Calculated properties

| Compound | Space group | System | Functional | Remark | Result |
|---|---|---|---|---|---|
| electron attachment to an isolated ZrCl3(OAc) molecule with dissociation into neutral ZrCl3 and the OAc⁻ anion | - | - | B2GP-PLYP-D3(BJ)//ωB97X-D3(BJ) | not checked against measurements | Eth (thermochemical, 0 K) 2.21 eV |
| aqueous cleavage of the Hf-O bond of Hf(OH)3-OY(OH)2(H2O) (a cluster model of doped or mixed HfO2) by HF2⁻ | - | with 3 extra explicit water molecules and 1 M etchant, route where the new group first attaches to the metal | r²SCAN-D4/SMD//B3LYP-D4 | this method missed its lab check; rough, as its top isn't a saddle; the metal has fewer neighbors than in many solids, so may react far more easily than its film; the metal may hold too few waters; ωB97M-V's barriers on metals are below measured ones; forms with a further bridge, which can be much lower, were left out | free energy of activation ΔG_act (25 °C, max. rise from reactants or any prior minimum) 46.3 kJ mol⁻¹; base-10 logarithm of the per-bond Eyring rate in s⁻¹ at 25 °C and an etchant concentration of 1 mol L⁻¹ 4.7 |
| transition state for diffusion of O into the Si-terminated tetragonal MoSi2(112) surface | - | 4.8 at./nm² of adsorbed O (4 per simulation cell), path linking the weakest-bound atom's most stable surface and subsurface (to 2.15 Å depth) sites, others as surface spectators | rev-vdW-DF2 | - | O vibrational frequency (lower of two transverse modes, frozen lattice) 462 cm^-1; frozen-host vibration frequency of the oxygen atom for the harder of its two modes transverse to the path 587 cm^-1 |
| transition state of the gas-phase reaction Hf(CH3O)3Cp + HOSiH2OSiH2OH → Hf(OSiH2OSiH2OH)(CH3O)3 + CpH | - | singlet path, step 2 of 2; path: direct proton transfer from the second OH; second reactant: a molecular model of a pair of neighbouring silanols; surface modeled: silica | ωB97X-D3(BJ) | - | r(Hf–C) of the scissile bond 2.96 Å; Hf-C MBO (bond broken on reaction) 0.27; H-O distance (shorter bond that the reaction breaks) 1.22 Å; H-O Mayer bond order (shorter bond that the reaction breaks) 0.44; H-O distance (longer bond that the reaction breaks) 2.67 Å; H-O Mayer bond order (longer bond that the reaction breaks) 0.00 |
| InP (110) surface, bare before adsorption, with 12.2 × 10¹⁴ H atoms/cm² adsorbed | - | reaction 1/2 H2(g) → H(surface), in-plane supercell area: 1.47 nm2 | rev-vdW-DF2//r²SCAN+rVV10 | r2SCAN+rVV10 missed its lab check on metals; a rebuilt layer, which a real surface needn't reach | average ΔE of reaction over the coverage range from zero to the present coverage 0.00 eV; incremental reaction energy, averaged from 10.9 per nm² up to this coverage 0.30 eV |
| amorphous oxide with a metal composition of In:Ga:Zn = 4:2:3 | - | Zn atom (neighbours O at 1.89, 1.94, 2.03 and 2.12 Å; nearest metal Zn at 2.99 Å), quenched structure 3, no defects | HSE06 ΔSCF on r²SCAN geometries | not checked against measurements; a learned potential made the glass | Zn 2p chemical shift in binding energy, referenced to the average of all Zn sites in the defect-free film -0.10 eV |
| Y2O3 with an amorphous structure | - | reaction Y-O + HF → Y-F + H-O of one molecule with one Y-O bond, averaged over 3 representative bonds | r²SCAN on r²SCAN+rVV10 geometries | the same calculation in r2SCAN+rVV10 missed its lab check on reaction energies; a learned potential made the glass; the search is unsure in glasses with a metal; at some sites the attacked bond doesn't fully break | ΔEr with respect to the isolated gas molecule and the empty glass host (exothermic if < 0) -0.93 eV |
| diamond cubic Si | - | Zn-vacancy complex (v_Si–Zn_Si), total magnetization (μB): 1 for q = -1, 2 for q = -2, metastable minimum for q = -2 | DD-r²SCAN | it has rearranged away from the named sites; the spin is unsure; such values missed their lab check | vertical photoluminescence energy for electron capture at charge -1 0.16 eV; vertical optical ionization energy, electron to the conduction band, initial charge state -2 0.36 eV; vertical optical emission energy, defect to valence band, charge -2 before capture 0.79 eV; vertical optical transition energy for hole ionization at q = -1 0.99 eV |
| isolated neutral Hg–Hg atom pair | - | energy: CM frame, scattering: classical, potential: repulsive part, state: lowest found | scalar-relativistic CCSD(T) | not checked against measurements | momentum-transfer cross section at 100 eV 6.32 Å²; momentum-transfer cross section at 300 eV 4.16 Å² |
| MgO | Fm-3m | Mg knock-on, one 39.1 eV recoil event along [-0.03 0.87 1] in a 184-atom cell at 0 K, 6-fold coordinated by O, launched 41° from the vector to a bonded neighbour, initial line of flight passing 0.2 Å from the Mg atom 3.0 Å ahead | r²SCAN | not checked against measurements | trajectory maximum of E_pot − E_pot(perfect crystal) 24.55 eV |
| gaseous BCl2(NSi2H6) | - | name: dichloro(disilylamino)borane | binary-encounter-Bethe (BEB) theory on Hartree-Fock orbitals with an ωB97M-V threshold | not checked against measurements | electron collisional ionisation rate coefficient in a Maxwellian plasma with kT_e = 2 eV 2.4e-16 m³/s; electron collisional ionisation rate coefficient in a Maxwellian plasma with kT_e = 3 eV 2.5e-15 m³/s; electron collisional ionisation rate coefficient in a Maxwellian plasma with kT_e = 5 eV 2e-14 m³/s; electron collisional ionisation rate coefficient in a Maxwellian plasma with kT_e = 10 eV 1.1e-13 m³/s |
| the aqueous equilibrium [Pd(NH3)2(H2O)2]²⁺ + NH3 ⇌ [Pd(NH3)3(H2O)]²⁺ + H2O | - | - | ωB97M-V/SMD//B3LYP-D4 with 12 explicit outer waters plus a DLPNO-CCSD(T) correction found without them | the same calculation in ωB97M-V/SMD missed its lab check; the method's mean absolute error on like measurements is 2.3 log units | log₁₀ K_bind (25 °C) 10.6 |
| antipolar orthorhombic Pbca ZrO2 with an uncompensated oxygen-vacancy concentration of 3.12% of O sites | - | fully relaxed Zr32O62 supercell | DFT-LDA | not checked against measurements | energy difference from the polar Pca2_1 phase, E − E(Pca2_1) -15.9 meV per formula unit |
| a C dangling bond (backed by three C, a C on a Si site of the top layer) near the interface of SiO2 on the polar faces of 4H-SiC (model 4) | - | 0.9 Å into the 4H-SiC from interface 1, the Si face, (0001), of 4H-SiC against SiO2, total charge 0, reaction: among the atoms of C• + NH3, a step that breaks Si-N and forms C-N | r²SCAN+rVV10 + transition-state theory with a kT/h prefactor | one path at one site in one model; a more direct path may be much lower; not checked against measurements | log10 of the forward rate per second (at 125 °C) 5.1; log10 of the forward rate per second (at 400 °C) 8.5 |
| a-InGaZnO4 obtained at a quenching rate of 3 K ps⁻¹ | - | Ga atom (bonded to 5 O; 3.33 Å from the defect) at an O vacancy holding one H (charge +1; as H on metal; the missing O was bonded to 2 In, 1 Ga and 1 Zn; nearest metals Ga at 1.6 Å, Zn at 2.0 Å, In at 2.2 Å, In at 2.6 Å and Zn at 3.3 Å) | LAK on r²SCAN geometries | such values missed their lab check; a learned potential made the glass | ⁷¹Ga quadrupole coupling C_Q (eQV_zz/h) 12.3 MHz |
| thermal ALD of Ru on Ru(0001) from [RuCl2(CO)3]2, then Si2H6 | - | doses: 10 Pa for 2 s then 100 Pa for 10 s, with 5 s purges | a mean-field microkinetic model on r²SCAN+rVV10//rev-vdW-DF2 (worse than guessing on published processes) | this model missed its lab check; the model has no sink for the precursor's carbon, so any that stays limits growth; some by-products' volatility is assumed; the window has gaps | lower limit of the ALD temperature window (scanned from 50 to 400 °C) 150 °C |